DFT results

r2SCAN run on Cu_Ni substitutional defect at the NiAl(110)/Ru(0001) coincidence-lattice interface, A = 0.93 nm² per solute, coincidence lattice of 8:15 surface meshes, azimuthal rotation 30°, Ru strained by -0.2% and -2.2% (remark: not checked against measurements; an idealized interface, with no sites tried inside the Ru; the conductor would break within itself first) finished: free-surface segregation energy from a substitutional site in bulk NiAl (negative if bound) (solute on the NiAl fracture surface) = -0.38 eV
r2SCAN run on Al-site Cu at the commensurate NiAl(110)/3C-SiC(111) heterointerface, Si-terminated on the SiC side, one solute per 1.16 nm² of interface, lattice-matched at 10:14 surface cells with a 10.9° twist, mismatch strain of 1.4% and -0.6% taken up by SiC (remark: not checked against measurements; an idealized interface, with no sites tried inside the SiC; includes a transfer of charge that parted faces wouldn't have) finished: free-surface segregation energy from a substitutional site in bulk NiAl (negative if bound) (solute on the SiC fracture surface) = 1.83 eV
r²SCAN+rVV10 run on ruthenium substituting for nickel at the coincidence interface of NiAl(110) with two graphene layers, solute density one per 1.04 nm², 9:20 coincidence cell, 30° rotation, graphene strained by 0.8% and -1.2% (remark: not checked against measurements; an idealized interface, with no sites tried inside the graphene) finished: free-surface segregation energy from a substitutional site in bulk NiAl (negative if bound) (solute on the NiAl fracture surface) = 0.09 eV